DFT results

crystal & space group & system & method & remark & result & experiment \\
\hline
FeCoO$_{4}$ & - & 2D form & DFT-LDA & - & density of states within about 0.2 eV of the Fermi energy 0.660 states/eV per atom; largest local magnetic moment (spin contribution) 1.732 Bohr magnetons & - \\
Sn$_{6}$SSe$_{3}$Te$_{2}$ & C2/m & - & PET-MAD-S 1.6 (machine-learned potential) & - & incompressibility 44 GPa & - \\
IrCo3GeSi3 & R3 & +3% uniaxial strain along [11-20] & DFT (PBEsol) & - & calculated band-gap energy 0.00 eV & - \\
CaMgOS & R3m & at 7.5 GPa & GW (G0W0 from PBEsol) & - & calculated band-gap energy 3.96 eV & - \\
MgZnO2 & Cm & +1.5% uniaxial strain along [100], other dimensions held & PET-OMAD-S (machine-learned potential) & - & strain-induced change in total energy 1.472 meV per atom; σ (uniaxial, tension positive) 2.660 GPa & - \\
MgGeO3 & I4/mcm & - & DFT (PBE) & - & density ρ 4.851 g cm⁻³; mean nearest-neighbour (NN) spacing 1.954 Å; length of lattice vector a 5.184 Å; c lattice constant 7.384 Å; average nearest-neighbor distance at the 6-coordinate Ge site 1.896 Å & MgGeO3 (ilmenite, R-3): density = 4.97 g/cm³ \\
ordered HgSe$_{0.5}$Te$_{0.5}$ & R3m & under uniaxial strain of +2% in the [0001] direction & PBE+D3 & - & strain-induced change in total energy 2.007 meV per atom; σ (uniaxial, tension positive) 0.909 GPa & - \\
PtAgCuAl & Pmmm & at 9 GPa & WC & - & density of states within about 0.2 eV of the Fermi energy 0.365 states/eV per atom & - \\
LaBi2FeO6 & R3 & - & r2SCAN+rVV10 & - & largest local magnetic moment (spin contribution) 4.080 Bohr magnetons & - \\
Fe$_{2}$CoNi & P4/mmm & - & DFT (PBEsol) & - & density of states within about 0.2 eV of the Fermi energy 1.077 states/eV per atom; ⟨v$_{F}$⟩ 2.954 10⁵ m/s; spin polarisation in the vicinity of the Fermi level -27.69 %; largest local magnetic moment (spin contribution) 2.425 Bohr magnetons & - \\
W3TiS6Se2 & Imm2 & - & PBE+D3(BJ) & - & cell volume per atom 18.2 Å³/atom & - \\
ScGaN2 & P4/mmm & - & SevenNet-l3i5 (machine-learned potential) & without LO-TO splitting & highest-frequency Γ mode without LO–TO splitting 513 cm^-1 & - \\
In$_{6}$P$_{5}$As & P3m1 & - & DFT (PBE) & - & reciprocal of the direction-averaged inverse hole effective mass 0.109 m0 & - \\
ordered Sn$_{0.25}$Si$_{0.75}$ & P$\bar{4}$m2 & under uniaxial strain of +0.75% in the [110] direction & PET-OMat-S (machine-learned potential) & - & strain-induced change in total energy 0.365 meV per atom; σ (uniaxial, tension positive) 0.645 GPa & - \\
In4Te2SeS & Cm & -2.25% biaxial strain in the (100) plane & DFT (PBE) & - & longest Se bond length in the first coordination shell 2.654 Å; lattice strain perpendicular to the (100) planes 2.276 % & - \\
SnBrI & P3m1 & - & optB88-vdW & - & cell volume per atom 38.7 Å³/atom & - \\